First-principles data

Calculations on Sr$_3$TeO$_4$I$_2$ (space group Amm2) with r²SCAN yield a DOS effective mass m$_d$* of the conduction band of 1.7 mₑ, a CB effective density of states at 300 K of 5.4e+19 per cm³, an E$_{CB2}$ − E$_{CB1}$ of 0.77 eV, an effective mass (holes) of 3.6 mₑ, a hole DOS effective mass of 5.3 mₑ and a valence-band effective DOS at 300 K of 3.1e+20 per cm³.
Calculations on Bi$_2$ThRa (space group R$\bar{3}$m) with r2SCAN+rVV10 yield a DOS effective mass m$_d$* of the conduction band of 0.76 mₑ, a CB effective density of states at 300 K of 1.7e+19 per cm³, an E$_{CB2}$ − E$_{CB1}$ of 1.42 eV, an effective mass (holes) of 0.41 mₑ, a hole DOS effective mass of 0.71 mₑ and a valence-band effective DOS at 300 K of 1.5e+19 per cm³.
Calculations on MnCs$_3$Br$_7$ (space group P4/mbm) with r2SCAN+U+rVV10 yield a DOS effective mass m$_d$* of the conduction band of 4.3 mₑ, a CB effective density of states at 300 K of 2.2e+20 per cm³, an energy separation to the next conduction band of the same spin of 0.00 eV, an energy of the opposite-spin conduction band minimum above the CBM of 2.26 eV, an effective mass (holes) of 4.0 mₑ and a hole DOS effective mass of 8.2 mₑ.
Calculations on Mg$_4$Ca$_3$SrSi$_8$O$_{24}$ (space group P2) with r²SCAN yield a DOS effective mass m$_d$* of the conduction band of 0.45 mₑ, a CB effective density of states at 300 K of 7.6e+18 per cm³, an E$_{CB2}$ − E$_{CB1}$ of 1.30 eV, an effective mass (holes) of 4.3 mₑ, a hole DOS effective mass of 5.6 mₑ and a valence-band effective DOS at 300 K of 3.4e+20 per cm³.
Calculations on YPd2F11 (space group I4/mcm) with r²SCAN yield a DOS effective mass m$_d$* of the conduction band of 1.5 mₑ, a CB effective density of states at 300 K of 4.7e+19 per cm³, an E$_{CB2}$ − E$_{CB1}$ of 0.00 eV, an effective mass (holes) of 3.8 mₑ, a hole DOS effective mass of 4.4 mₑ and a valence-band effective DOS at 300 K of 2.3e+20 per cm³.
With r2SCAN+rVV10, we obtain for C16H17N3O2 (space group P-1) a DOS effective mass m$_d$* of the conduction band of 2.5 mₑ, a CB effective density of states at 300 K of 9.9e+19 per cm³, an E$_{CB2}$ − E$_{CB1}$ of 0.08 eV, an effective mass (holes) of 14 mₑ, a hole DOS effective mass of 10 mₑ and a valence-band effective DOS at 300 K of 8.2e+20 per cm³.
Calculations on AuPtAgF$_6$ (space group P$\bar{3}$1c) with r²SCAN yield a DOS effective mass m$_d$* of the conduction band of 0.60 mₑ, a CB effective density of states at 300 K of 1.2e+19 per cm³, an E$_{CB2}$ − E$_{CB1}$ of 0.56 eV, an effective mass (holes) of 2.9 mₑ, a hole DOS effective mass of 5.5 mₑ and a valence-band effective DOS at 300 K of 3.3e+20 per cm³.
With r2SCAN+rVV10, we obtain for TmCaRbBr$_6$ (space group P$\bar{3}$1c) a DOS effective mass m$_d$* of the conduction band of 8.2 mₑ, a CB effective density of states at 300 K of 5.9e+20 per cm³, an E$_{CB2}$ − E$_{CB1}$ of 0.00 eV, an effective mass (holes) of 4.9 mₑ, a hole DOS effective mass of 10 mₑ and a valence-band effective DOS at 300 K of 8.3e+20 per cm³.
With r2SCAN+rVV10, we obtain for Pb$_2$SBr$_2$ (space group Cmcm) a DOS effective mass m$_d$* of the conduction band of 0.62 mₑ, a CB effective density of states at 300 K of 1.2e+19 per cm³, an E$_{CB2}$ − E$_{CB1}$ of 0.08 eV, an effective mass (holes) of 1.0 mₑ, a hole DOS effective mass of 2.2 mₑ and a valence-band effective DOS at 300 K of 8e+19 per cm³.
With r2SCAN+rVV10, we obtain for PaRb$_2$I$_5$Cl (space group I4mm) a DOS effective mass m$_d$* of the conduction band of 15 mₑ, a CB effective density of states at 300 K of 1.5e+21 per cm³, an energy separation to the next conduction band of the same spin of 0.00 eV, a hole DOS effective mass of 20 mₑ, a valence-band effective DOS at 300 K of 2.3e+21 per cm³ and an energy offset ΔE to the next same-spin valence band of 1.43 eV.
With r²SCAN, we obtain for NaLiCO3 (space group P-62m) a DOS effective mass m$_d$* of the conduction band of 0.65 mₑ, a CB effective density of states at 300 K of 1.3e+19 per cm³, an E$_{CB2}$ − E$_{CB1}$ of 0.97 eV, an effective mass (holes) of 6.5 mₑ, a hole DOS effective mass of 13 mₑ and a valence-band effective DOS at 300 K of 1.2e+21 per cm³.
With r2SCAN+U+rVV10, we obtain for SnMnK$_2$Br$_6$ (space group R$\bar{3}$) a DOS effective mass m$_d$* of the conduction band of 1.5 mₑ, a CB effective density of states at 300 K of 4.4e+19 per cm³, an energy separation to the next conduction band of the same spin of 0.23 eV, an effective mass (holes) of 1.7 mₑ, a hole DOS effective mass of 2.4 mₑ and a valence-band effective DOS at 300 K of 9.2e+19 per cm³.
Calculations on HfCdK$_2$Se$_4$ (space group P2/m) with r2SCAN+rVV10 yield a DOS effective mass m$_d$* of the conduction band of 1.7 mₑ, a CB effective density of states at 300 K of 5.4e+19 per cm³, an E$_{CB2}$ − E$_{CB1}$ of 0.77 eV, an effective mass (holes) of 0.57 mₑ, a hole DOS effective mass of 0.96 mₑ and a valence-band effective DOS at 300 K of 2.4e+19 per cm³.
Calculations on AmAl$_2$Si$_2$O$_8$ (space group P$\bar{3}$c1) with r²SCAN yield a DOS effective mass m$_d$* of the conduction band of 0.28 mₑ, a CB effective density of states at 300 K of 3.7e+18 per cm³, an energy separation to the next conduction band of the same spin of 0.56 eV, an energy of the opposite-spin conduction band minimum above the CBM of 0.26 eV, a hole DOS effective mass of 33 mₑ and a valence-band effective DOS at 300 K of 4.7e+21 per cm³.
Calculations on RbCd3Cl7 (space group C2/m) with r2SCAN+rVV10 yield a DOS effective mass m$_d$* of the conduction band of 0.39 mₑ, a CB effective density of states at 300 K of 6.2e+18 per cm³, an E$_{CB2}$ − E$_{CB1}$ of 2.14 eV, an effective mass (holes) of 2.1 mₑ, a hole DOS effective mass of 4.0 mₑ and a valence-band effective DOS at 300 K of 2e+20 per cm³.
With r2SCAN+rVV10, we obtain for Tl$_2$BrCl (space group Fm$\bar{3}$m) a DOS effective mass m$_d$* of the conduction band of 0.48 mₑ, a CB effective density of states at 300 K of 8.4e+18 per cm³, an E$_{CB2}$ − E$_{CB1}$ of 2.82 eV, an effective mass (holes) of 0.43 mₑ, a hole DOS effective mass of 0.88 mₑ and a valence-band effective DOS at 300 K of 2.1e+19 per cm³.